- amorphous InGaZnO4 with a low mass density of 5.24 g cm⁻³, Zn atom (with a share of the trapped electrons; neighbours O at 1.90, 1.98 and 2.20 Å; nearest metal Ga at 2.51 Å; 1.75 Å from the defect) at an O vacancy (charge 0; the missing O was bonded to 1 Ga and 3 Zn; nearest metals Ga at 1.6 Å, Zn at 1.7 Å, Zn at 2.5 Å, Zn at 2.6 Å and Zn at 3.7 Å): r²SCAN (remark: not checked against measurements; a learned potential made the glass; with the core hole its sign may differ) initial-state Zn 1s binding-energy shift (relative to its element's mean in the defect-free film) 0.40 eV, initial-state Zn 1s binding-energy shift (relative to the same atom without the defect) 0.48 eV
- β-Si3N4(0001) with 6.0 OH and 6.0 NH per nm², reaction O-H* + RuCp2 → O-Ru(C5H5)* + CpH (RuCp2 = bis(cyclopentadienyl)ruthenium), 1.50 nm² cell: HSE06-D3(BJ)//r²SCAN+rVV10 (remark: not checked against measurements; the slab has a lower form) reaction energy (from the separated reactants to the adsorbed products) 0.68 eV, reaction energy (from the separated reactants to the separated products) 2.15 eV, desorption energy of the gaseous product 1.47 eV
- complex formation step NH3 + [In(NH3)(H2O)5]³⁺ ⇌ [In(NH3)2(H2O)4]³⁺ + H2O in aqueous medium: PBE0-D3(BJ)/SMD//B3LYP-D4 with no outer waters (remark: the same calculation in ωB97M-V/SMD missed its lab check; the method's mean absolute error on like measurements is 8.8 log units) log10 of the binding constant at 25 °C 7.1
- [Cu(C3H4N2)(H2O)3]⁺(aq), roughly seesaw, singlet, ligand bound by 1 ring N, protonated at ring N; ligand, in any protonation state: pyrazole: ωB97M-V/SMD//B3LYP-D4 with no outer waters intrinsic atomic orbital charge on Cu 0.72 e, intrinsic atomic orbital charge on the pyrazole ligand 0.10 e, mean intrinsic atomic orbital charge per water ligand 0.06 e, intrinsic atomic orbital charge on the most positive H 0.437 e
- clean TiN (100) facet, reaction [C6H5N]H* + Mo(NtBu)2(NMe2)2 → [C6H5N]Mo(NtBu)2(NMe2)* + HNMe2 (Mo(NtBu)2(NMe2)2 = bis(tert-butylimido)bis(dimethylamido)molybdenum) at a full inhibitor layer of aniline (bound by aniline → C6H6N* + ½ H2; 4.5 per nm²), less one molecule per cell,, simulation cell cross-section 1.78 nm²: r²SCAN+rVV10 (remark: not checked against measurements; an unconfirmed saddle) transition-state energy (relative to the separated reactants) 0.78 eV, activation barrier (from the adsorbed state) 1.52 eV
- gadolinium-doped ZrO2 in the polar Pca2_1 phase, Gd on 6.25% of cation sites with compensating V_O on 1.56% of O sites, (001)-oriented film at +3% biaxial strain, single Zr30Gd2O63 special quasirandom structure, lowest unconstrained polarization-switching path found for 32 formula units: r²SCAN+rVV10 (remark: not checked against measurements; the path passes a structure below both polar states) switching barrier 4.1 meV per formula unit
- aqueous-phase Si–Ge bond scission by HF2⁻ in the Si(OSiH3)(GeH3)2-GeH3 model cluster for SiGe under native oxide, associative attack at 1 molar etchant, with 3 more water molecules included explicitly: ωB97M-V/SMD//B3LYP-D4 (remark: this method missed its lab check) electronic energy of the reactant complex relative to the separated reactants -29.3 kJ/mol, electronic energy of the first transition state relative to the separated reactants (Si-F forms and 2 H transfers) -8.4 kJ/mol, electronic energy of the first intermediate relative to the separated reactants (adduct) -18.6 kJ/mol, electronic energy of the second intermediate relative to the separated reactants (with the bond broken and a new group on the center) -12.0 kJ/mol, electronic energy of the third transition state relative to the separated reactants (Si-F forms and H transfer) -10.6 kJ/mol, electronic energy of the third intermediate relative to the separated reactants (with the bond broken and a new group on the center) -19.8 kJ/mol
- monoclinic (P21/c) ZrO2 with Al on 12.5% of the cation sites and compensating vacancies on 3.12% of the O sites, with the dopants filling adjacent cation planes in turn, normal to the polar phase's b axis, stress-free, Zr28Al4O62 cell: r²SCAN (remark: the monoclinic phase is strongly distorted) mean static permittivity (at fixed strain) 18.7, lowest principal static permittivity (at fixed strain) 16.2, middle principal static permittivity (at fixed strain) 18.9, highest principal static permittivity (at fixed strain) 21.0